Computed values

The (11-20) facet of CsF6Re (R-3) (4.0 Å thick film) was studied in SevenNet-l3i5+D3(BJ) (machine-learned potential), where its surface energy equals 0.20 J m-2.
Within r2SCAN+SOC, a Rh substitutional on Ag in AgTi2 (I4/mmm) (1 of 9 replaced) is found to have a density of states within about 0.4 eV of the Fermi energy of 0.640 states/eV per atom.
Within r2SCAN+rVV10, Co2Mo2W (I4mm) is found to have a magnetic moment of 0.41 μB per atom.
Within LDA, the (100) surface of Si2CSn (Fmm2) (12.8 Å film) is found to have an electron affinity (EA) of 4.27 eV.
GaKS2 (Pna21) was studied in GGA-PBEsol, where its hole effective mass (harmonic mean over directions) equals 1.025 m_e.
Within HSE, the (010) facet of As2Mo (C2/m) (4.9 Å thick film) is found to have a work function Φ of 4.79 eV.
AgZn2AlSe4 (I-42m) was studied in GGA-PBEsol, where its volume per atom equals 23.2 Å³ per atom.
Within HISS, the (100) facet of Cd2InNaS4 (I-42m) (6.0 Å thick film) is found to have an electron affinity (EA) of 3.75 eV.